Q: What does scalar-relativistic r2SCAN give for the isolated neutral Mg–V diatomic system (lowest-energy electronic solution found, classical scattering integral over the repulsive part of the pair potential, Mg impact on V at rest, energy as E<sub>lab</sub>) (remark: not checked against measurements)?
A: The S<sub>n</sub> at 148 eV is 196 eV Å², the S<sub>n</sub> at 443 eV is 317 eV Å², the S<sub>n</sub> at 1477 eV is 472 eV Å² and the S<sub>n</sub> at 4431 eV is 635 eV Å².

Q: What does DFT-r2SCAN give for R3m InGaZnO<sub>4</sub> with 25% of the Ga atoms replaced by B (3.1×10²¹ cm⁻³) (crystal with Ga and Zn in separate layers, periodic array of neutral dopants, at the undoped r2SCAN lattice, site symmetry 3m, no spin-orbit coupling) (remark: not checked against measurements)?
A: The calculated E<sub>g</sub> (undoped host) is 1.748 eV and the energy separation of filled and empty bands in the doped crystal at the calculated k-points is 1.330 eV.

Task: estimate the ωB97M-V/C-PCM//B3LYP-D4 result for Si–Cl bond cleavage in Si(OH)<sub>3</sub>-Cl by F⁻ in aqueous solution (3 additional explicit water molecules, 1 M etchant, direct pathway without an adduct, not the lowest path found) (remark: this method missed its lab check).
Answer: activation free energy at 25 °C (largest rise from the reactants or any earlier minimum) 28.2 kJ mol⁻¹

Task: estimate the r2SCAN+rVV10 result for the reaction Si-CH3 + HF → Si-F + CH4 of one molecule with one Si-CH3 bond in methylated silica glass (SiCOH) with equal numbers of methyl groups and Si atoms (simulation cell Si<sub>22</sub>C<sub>22</sub>O<sub>33</sub>H<sub>66</sub>) (single typical site: bond length 1.84 Å, Si under attack with 3 O and 1 C neighbors, departing C with 3 H and 1 Si neighbors and angles to the bond of 109°, 111° and 113°) (remark: the glass is a bond-switching model).
Answer: zero-point energy correction to the pre-reaction complex energy (relative to the free gas and the empty glass) 0.07 eV, ΔE<sub>ZPE</sub> at the TS (vs. free gas + empty glass) -0.02 eV and zero-point vibrational energy correction to ΔE<sub>rxn</sub> (from the separated molecule and glass, by-product taken out to the gas phase) 0.04 eV

Task: estimate the HSE06-D3(BJ)//r2SCAN+rVV10 result for H2 adsorbed on amorphous SiO2 with 4.1 OH groups per square nanometer and the Mo(CO)5 adsorbate left when Mo(CO)6 reacts and CO leaves (surface cell area 1.45 nm²) (remark: not checked against measurements; one patch of a glass that a learned potential made; the slab has a lower form).
Answer: energy of molecular adsorption, with negative values meaning bound -0.10 eV

Q: What does DFT-r2SCAN give for a H interstitial in vanadium aluminum carbide (V<sub>2</sub>AlC) in P6<sub>3</sub>/mmc, no. 194 (most stable site, H next to 3 V and 3 Al and 1 C, H taken from H2 gas) (remark: not checked against measurements)?
A: The solution energy without ZPE correction is 0.28 eV and the heat of solution with zero-point correction is 0.32 eV.

Task: estimate the ωB97M-V//ωB97X-D3(BJ) result for the gas-phase dissociative ionization e⁻ + GeMe3F → GeMe2F⁺ + CH3 + 2 e⁻ (remark: not checked against measurements).
Answer: thermodynamic threshold (T = 0 K) 10.46 eV

Q: What does ωB97M(2)//PBE0-D3(BJ) give for the gas-phase reaction Ru(EtCp)Me(CO)2 + NH3 → RuMe(NH2)(CO)2 + EtCpH (remark: not checked against measurements)?
A: The reaction enthalpy at 298 K is 242.2 kJ mol⁻¹.

Q: What does DFT-r2SCAN give for an O atom (bonded to 3 Ga; 3.14 Å from the defect) at an O vacancy holding one H (charge -1; as H on metal; the missing O was bonded to 3 Ga; nearest metals Ga at 2.1 Å, Ga at 2.2 Å, Ga at 2.3 Å, Ga at 3.1 Å and Ga at 3.7 Å) in a-In-Ga-O (cation ratio In:Ga = 1:5) (remark: such values missed their lab check; a learned potential made the glass; metals trap two of the electrons, and in HSE06 such forms are almost never as stable as charge +1; includes a lasting rearrangement of the glass)?
A: The nuclear quadrupole coupling constant C_Q of ¹⁷O is 4.58 MHz and the η<sub>Q</sub> is 0.76.

Task: estimate the HSE06 ΔSCF on r2SCAN+rVV10 geometries result for a C atom (in C3H5O2; bonded to 2 H and 2 C) of reacted EtCOOH (split into C3H5O2 (on Hf) and H (on O)) on hydroxylated monoclinic HfO2(-111), with 2.3 terminal OH and 2.3 bridging OH per nm² (coverage 0.76 per nm²) (remark: its lab check passed, but had no case like this; other products may be lower).
Answer: C 1s XPS binding energy referred to the vacuum level of the surface before adsorption and calibrated to a single measured peak 290.66 eV

Q: What does optB88-vdW//rev-vdW-DF2 give for CH<sub>3</sub>CC* dissociation to CH<sub>2</sub>CC* + H* on the CoAl(110) surface exposing both Al and Co (remark: the same calculation in rev-vdW-DF2 missed its lab check)?
A: The forward activation barrier from the adsorbed reactant is 1.05 eV.

Task: estimate the DFT-r2SCAN result for Li incorporated on the Zn sublattice paired with Sn incorporated on the Zn sublattice in wurtzite zinc oxide (charge +1, atom: Li with 4 O at 1.91 to 2.07 Å, part of the defect).
Answer: net Bader charge on Li in the ground state 0.86 e

Q: What does transition-state theory on PBE0-D3(BJ) with Lindemann falloff give for the gas-phase reaction W(CH3)6 → W(CH2)(CH3)4 + CH4 (remark: the same calculation in ωB97M-V missed its lab check on main-group rates)?
A: The common logarithm of the gas-phase rate coefficient in s⁻¹ at 300 °C, N<sub>2</sub> pressure 100 Pa is 1.0.

Q: What does rev-vdW-DF2 give for adsorbed SiH<sub>3</sub>OC(CH<sub>3</sub>)(CHC(CH<sub>3</sub>)(O)) on Co(0001) (remark: a lower, chelated state may have been missed; some starts fell apart, so it may be short-lived)?
A: The d(O_ads–Co_surf), shortest is 2.11 Å, the length of the longest C-C bond within the adsorbed species is 1.49 Å, the maximum C-O bond length within the adsorbate is 1.35 Å, the O–Si bond distance in the adsorbate is 1.69 Å and the maximum Si-H bond length within the adsorbate is 1.49 Å.

Q: What does DFT-r2SCAN give for a Ga atom (neighbours O at 1.86, 1.87, 1.89 and 1.91 Å; nearest metal Ga at 2.85 Å; 2.8 Å from the defect) at interstitial H (charge +1; as a hydroxyl; nearest metals Ga at 2.4 Å, Zn at 2.5 Å, Ga at 2.5 Å, Ga at 2.8 Å and In at 2.9 Å) in amorphous In-Ga-Zn oxide (In:Ga:Zn = 2:2:1) (remark: such values missed their lab check; a learned potential made the glass; includes a lasting rearrangement of the glass)?
A: The ⁷¹Ga C_Q is 25.8 MHz and the η<sub>Q</sub> is 0.60.

Task: estimate the HSE06 + Boltzmann transport with a constant mean free path result for MgCd in Pmma (r2SCAN structure, axes b < a < c) (remark: the same calculation in r2SCAN missed its lab check).
Answer: weak-field ordinary Hall coefficient at 295 K with the magnetic field along the a axis 2.35 ×10⁻¹⁰ m³/C, weak-field ordinary Hall coefficient at 295 K with the magnetic field along the b axis 0.781 ×10⁻¹⁰ m³/C, low-field ordinary Hall coeff. (295 K, B ∥ c, n-type negative) 2.42 ×10⁻¹⁰ m³/C and orientation-averaged normal Hall coefficient at 295 K (low field, negative for n-type conduction) 1.85 ×10⁻¹⁰ m³/C